Ar + Tc system (two neutral atoms in free space), lowest-energy state found, separate α and β spatial orbitals
functional: scalar-relativistic Hartree-Fock
remark: unlike r2SCAN's
net number of unpaired spins (0.35 Å apart): 1
net number of unpaired spins (0.4 Å apart): 1
net number of unpaired spins (1.8 Å apart): 5

hydrogen-passivated (2×1) reconstruction of the silicon (001) surface, outside the reaction site, reaction Si2H6(g) → Si2H5* + H* (dissociative adsorption) at the two atoms of one dimer (bare Si and bare Si), 2.36 nm² supercell
functional: HSE06-D3(BJ)//r2SCAN+rVV10 with a CCSD(T) cluster correction
remark: not checked against measurements
adsorption energy before reaction (negative if bound): -0.45 eV
reaction energy (from the separated reactants to the product): -2.57 eV

OH-covered amorphous SiO₂ (4.1 nm⁻²), etch step (*O)3Si(OH) + HF(g) + H2O(g) → (*O)2SiF(OH) + *OH + H2O(g) (HF breaking the Si-O back bond, with H2O as the proton's relay), 1.45 nm² cell, Si site starting with 1.59, 1.61, 1.64 and 1.65 Å bonds to O
functional: ωB97M-V//r2SCAN+rVV10 with a CCSD(T) cluster correction
remark: not checked against measurements; a better way to the gas may need less; one patch of a glass that a learned potential made; one site of one small amorphous model; the surface is metastable, as it has a lower form
desorption energy of the gaseous product: 0.72 eV

HF-adsorbed a-HfO₂ (15.1 HF/nm², initially bare surface), 1.20 nm² supercell
functional: r2SCAN+rVV10
remark: a rebuilt layer, which a real surface needn't reach; one patch of a glass that a learned potential made
mean Bader charge (added H bonded to 1 O): 0.66 e
mean H-O bond length (added H bonded to 1 O): 0.990 Å

InGaZnO₄ in the amorphous phase, O atom (bonded to 2 In, 1 Ga and 1 Zn; 2.90 Å from the defect) at an O vacancy (charge 0; the missing O was bonded to 3 In and 1 Ga; nearest metals In at 1.5 Å, In at 2.1 Å, Ga at 2.5 Å, In at 2.8 Å and Ga at 3.5 Å)
functional: r²SCAN
remark: not checked against measurements; a learned potential made the glass; with the core hole its sign may differ
initial-state O 1s binding-energy shift (relative to its element's mean in the defect-free film): 0.17 eV
initial-state O 1s binding-energy shift (relative to the same atom without the defect): -0.04 eV

diffusion of the O self-interstitial along the Σ5 (210)[001] symmetric tilt grain boundary in rock-salt MgO, charge -2
functional: r²SCAN
remark: not checked against measurements; no finite-size charge correction
migration barrier (along [001]): 0.14 eV
migration barrier (along [1-20]): 1.78 eV
migration barrier in the easiest direction minus the bulk's: -0.20 eV

amorphous Al₂O₃ with 7.2×10¹⁴ OH/cm², reaction O-H* + InMe3 → O-InMe2* + CH4 (InMe3 = trimethylindium), in-plane cell area 1.11 nm², pressure of the gas 10 Pa
functional: transition-state theory on rev-vdW-DF2//r2SCAN+rVV10
remark: this method missed its lab check on sticking probabilities; includes a surface proton's move; one patch of a glass that a learned potential made; the slab has a lower form; with estimated vibrations
log10 of the net rate per site in s⁻¹, ignoring competing reactions (150 °C): 4.3
log10 of the net rate per site in s⁻¹, ignoring competing reactions (250 °C): 4.2
log10 of the net rate per site in s⁻¹, ignoring competing reactions (350 °C): 4.1
log10 of the net rate per site in s⁻¹, ignoring competing reactions (450 °C): 3.8

Cs + Au system (two neutral atoms in free space), positive sign corresponds to δ+ on Au, lowest electronic state obtained
functional: scalar-relativistic r2SCAN
dipole moment (1.5 Å apart): -5.63 D
dipole moment (1.6 Å apart): -5.75 D
dipole moment (1.8 Å apart): -5.94 D
dipole moment (2 Å apart): -6.14 D
dipole moment (2.2 Å apart): -6.47 D
dipole moment (2.4 Å apart): -6.98 D

0.25 ML O(hcp)/Ru(0001)-(2×2), surface Ru atom (bonded to 9 Ru, and to N of the adsorbate; 1.1 Å below the adsorbate-free surface's top heavy atom; one of 2 alike) beside intact adsorbed Hf(NMe2)4, at a coverage of 0.99/nm²
functional: RPBE ΔSCF on r2SCAN+rVV10 geometries
remark: its lab check passed, but had no case like this
core-level Ru 3d5/2 binding energy (from the Fermi level, calibrated to one measured line): 279.69 eV
core-level Ru 3d5/2 binding-energy shift (relative to the substrate's own line): -0.30 eV

gas-phase reaction MoO₂Br₂ + SiH₃N(CH₃)₂ → MoO₂(N(CH₃)₂)Br + SiH₃Br
functional: r2SCAN-D4//ωB97X-D3(BJ)
remark: not checked against measurements
activation enthalpy at 298 K (from separated reactants, singlet path): 26.7 kJ/mol

gas-phase addition of HCHO to RuO₄ to form RuO₂(HCOO)(OH)
functional: ωB97M-V//ωB97X-D3(BJ)
remark: spin-contaminated
Eckart tunneling factor at the highest transition state (100 °C): 2.4
Eckart tunneling factor at the highest transition state (200 °C): 1.7
Eckart tunneling factor at the highest transition state (300 °C): 1.4
Eckart tunneling factor at the highest transition state (400 °C): 1.3

niobium-doped tetragonal ZrO₂ (P42/nmc), 12.5% of cation sites occupied by Nb, with compensating vacancies on 3.12% of cation sites, fully relaxed, single Zr₂₇Nb₄O₆₄ SQS
functional: r2SCAN+rVV10
mean Bader charge of Nb: 2.86 e
mean Bader charge of Zr: 2.70 e
mean Bader charge of O: -1.32 e

WSi2, (3 2 -1) surface, C11b structure, unreconstructed, vicinal to (110), third lowest-energy edge termination in PBEsol at midway chemical potentials, whose least coordinated atom is W with 5 neighbours, with 1 fewer Si atom per period than the crystal and its terraces would have
functional: LDA on rescaled PBEsol geometries
remark: not checked against measurements
surface energy (chemical potentials midway between the pure elements' limits): 3.24 J/m2

amorphous Si₃N₄ surface with 4.3 NH₂ nm⁻² and 4.3 NH nm⁻², bis(cyclopentadienyl)dimethylhafnium adsorbed on a full inhibitor layer of acetylacetone (enol) (bound by Hacac + NH2* → C5H7O2* + NH3; 3.4 per nm²), less one molecule per cell,, in-plane cell area 1.16 nm², pressure of the gas 10 Pa
functional: transition-state theory on ωB97M-V//r2SCAN+rVV10
remark: not checked against measurements; one patch of a glass that a learned potential made; the slab has a lower form; with estimated vibrations
log10 of the equilibrium fractional coverage by the intact molecule, ignoring reactions (250 °C): -5.7

reaction Ir(MeCp)(chd)* + O* → Ir(cyclo[CH2CHCHCHCHCH])(MeCp)* + OH* on Ir(111), chd: 1,3-cyclohexadiene
functional: harmonic transition-state theory on RPBE//rev-vdW-DF2
log10 of the forward rate constant in s⁻¹ (200 °C, per site at unit coverages): 5.8
log10 of the forward rate constant in s⁻¹ (300 °C, per site at unit coverages): 7.2
log10 of the forward rate constant in s⁻¹ (400 °C, per site at unit coverages): 8.3
log10 of the backward rate constant in s⁻¹ (300 °C, per site at unit coverages): 0.0

attack by H₂O₂, with retention of its O–O bond, that ruptures the Ga–O bond of a Ga(OH)₂(H₂O)-OGa(OH)₂(H₂O) cluster representing Ga₂O₃ in aqueous medium, pathway with the entering group first bound to the metal, at 1 M etchant with 3 more explicit waters
functional: ωB97M-V/C-PCM//B3LYP-D4
remark: this method missed its lab check; the change with temperature is unreliable; the metal has fewer neighbors than in many solids, so may react far more easily than its film; the metal may hold too few waters; ωB97M-V's barriers on metals are below measured ones; forms with a further bridge, which can be much lower, were left out
log10 of the Eyring rate per bond in s⁻¹ (80 °C, 1 mol/L of etchant): 7.6

Mo(N(CH3)2)2 adsorbed on Si-terminated hexagonal MoSi2(10-11)
functional: RPBE//rev-vdW-DF2
remark: the same calculation in rev-vdW-DF2 missed its lab check
formation energy (against Mo(s), CH4(g), NH3(g) and H2(g)): 4.62 eV

F/γ-TiAl(110) (Al-terminated), supercell area of 1.37 nm²
functional: rev-vdW-DF2
remark: the surface itself rearranges; may be far too high, as forms that rebuild the surface were set aside
work function (23.4 per nm²): 5.15 eV
mean Bader charge per adsorbate (23.4 per nm²): -0.89 e

the gas-phase ion-pair formation e⁻ + MoCl4(PMe3) → MoCl3(PMe3)⁺ + Cl⁻ + e⁻
functional: B2GP-PLYP-D3(BJ)//ωB97X-D3(BJ)
remark: not checked against measurements
thermochemical threshold energy at 0 K: 6.37 eV

amorphous InGaZnO_x (In/Ga/Zn molar ratio 10/1/1), In atom (bonded to 6 O at 2.10 to 2.32 Å) (the higher in coupling of 2 such), quenched sample no. 2, free of defects
functional: LAK on r2SCAN geometries
remark: such values missed their lab check, which had only other elements; a learned potential made the glass
quadrupole coupling C_Q of ¹¹⁵In: 135 MHz

amorphous phase of Rh₈₀O₂₀, quenched from the melt
functional: GGA-PBEsol
remark: a learned potential made the glass
density: 10.9 g/cm³

*CHCHCHCHCHCC + *O → *CCHCHCHCHCC + *OH on Mo(110)
functional: harmonic transition-state theory on RPBE//rev-vdW-DF2
log10 of the forward rate constant in s⁻¹ (200 °C, per site at unit coverages): -3.6
log10 of the forward rate constant in s⁻¹ (300 °C, per site at unit coverages): -0.7
log10 of the forward rate constant in s⁻¹ (400 °C, per site at unit coverages): 1.3
log10 of the backward rate constant in s⁻¹ (300 °C, per site at unit coverages): 6.4

Ti₂AlC in No. 194, B bound to the C vacancy, nearest neighbors of B: 6 Ti
functional: r2SCAN+rVV10 on rescaled r2SCAN geometries
remark: not checked against measurements
binding energy of interstitial B to the vacancy (positive if they attract, without zero-point energy): 2.00 eV
binding energy of interstitial B to the vacancy (positive if they attract, with zero-point energy from r2SCAN): 1.95 eV

(CH₃)₃CN adlayer on Si-terminated TaSi₂(10-12), supercell area of 2.04 nm²
functional: r2SCAN+rVV10//rev-vdW-DF2
remark: not checked against measurements
mean formation energy per adsorbate (3.9 per nm², against CH4(g), NH3(g) and H2(g)): 2.46 eV

reaction Cu(iPr-amd)* → Cu* + iPr-amd* on Al-terminated θ-CuAl2(001) precovered with 15.9 Al per nm², 1.83 nm² cell, iPr-amd: N,N'-diisopropylacetamidinate
functional: r2SCAN+rVV10//rev-vdW-DF2
remark: the same calculation in rev-vdW-DF2 missed its lab check on clean surfaces' barriers; the barrier may be too high, as the path starts above the reactants' lowest state; the saddle has no imaginary mode on a rigid slab
activation barrier from the adsorbed reactant: 0.46 eV
energy of the transition state relative to the gas-phase reactant: -4.72 eV
energy of the transition state less that on the clean surface, both relative to the gas: -0.78 eV

aqueous conversion of [Zn(H2O)6]²⁺ (octahedral, singlet) to [Zn(H2O)5]²⁺ (trigonal bipyramidal, singlet), balanced with H2O(l)
functional: LC-ωPBE-D3(BJ)/SMD//B3LYP-D4 with no outer waters
remark: not checked against measurements
standard Gibbs energy change at 25 °C: 10.0 kJ/mol

C + Pb system (two neutral atoms in free space), lowest state found, E(AB) − E(A) − E(B)
functional: scalar-relativistic r2SCAN
remark: not checked against measurements; lacks spin-orbit coupling, which matters here
interaction energy (0.8 Å apart): 158.7 eV
interaction energy (0.9 Å apart): 97.45 eV
interaction energy (1 Å apart): 60.58 eV
interaction energy (1.1 Å apart): 37.53 eV
interaction energy (1.2 Å apart): 22.76 eV
interaction energy (1.3 Å apart): 13.22 eV

CaCu₂Si₂ in No. 139, r²SCAN geometry
functional: PBEsol + Boltzmann transport with a constant mean free path
remark: the same calculation in r2SCAN missed its lab check
apparent carrier density from the size of the mean Hall coefficient at 295 K: 8.40 ×10²² cm⁻³
Hall mobility at 295 K per nm of mean free path: 0.611 cm²/(V s)

4H-SiC, O–As defect pair (Oᵢ–As_Si), 4H polytype, charge 0, spin 1/2, on the quasi-cubic site of Si, about C1 symmetry, nucleus: Si with 1 O at 1.63 Å and 3 C at 1.85 to 1.87 Å, with the most spin
functional: r2SCAN on HSE06 geometries
remark: this charge is never the stable one; probably depends on the cell's size; the isotropic part lacks core polarization
isotropic ²⁹Si hyperfine coupling a: -113 MHz
axial ²⁹Si hyperfine coupling b (A∥ = a + 2b): -20.2 MHz

gaseous SiO(OH), name: hydroxooxosilicon
functional: ωB97X-D3(BJ)
Hirshfeld charge on the Si atom: 0.53 e
Hirshfeld charge on the lone O on the central Si: -0.44 e
Hirshfeld charge on the hydroxo ligand: -0.09 e
Hirshfeld spin population on the Si atom: 0.68
Hirshfeld spin population on the lone O on the central Si: 0.23
Hirshfeld spin population on the hydroxo ligand: 0.09

Cs single atom on suspended monolayer h-BN with a single V_N defect, saddle-point geometry for through-sheet diffusion
functional: r2SCAN+rVV10
deformation energy of the sheet: 9.75 eV

monoclinic (P21/c) Hf0.5Zr0.5O2 with Mg on 3.12% of the cation sites and compensating vacancies on 1.56% of the O sites, clamped to the polar phase's (001) plane at -2% biaxial strain, in its own lowest orientation, one quasi-random Zr16Hf15MgO63 cell
functional: GGA-PBEsol
remark: not checked against measurements
mean static permittivity (at fixed strain): 18.2
static permittivity normal to the film (at fixed strain, with its long axis along the film's normal and its twofold axis in the film's plane): 15.6
mean optical permittivity: 5.09
lowest principal static permittivity (at fixed strain): 15.3
middle principal static permittivity (at fixed strain): 19.1
highest principal static permittivity (at fixed strain): 20.1